DFT results

InAlP2 (space group P-4m2), Li on In's site; DFT-r2SCAN (remark: this charge state isn't settled); d_min(Li–P), q = +4 2.53 Å; displacement of Li from the lattice site in charge state +4 2.48 Å; d_min(Li–P), q = -1 2.40 Å; displacement of Li from the lattice site in charge state -1 0.12 Å; d_min(Li–P), q = -2 2.42 Å; displacement of Li from the lattice site in charge state -2 0.02 Å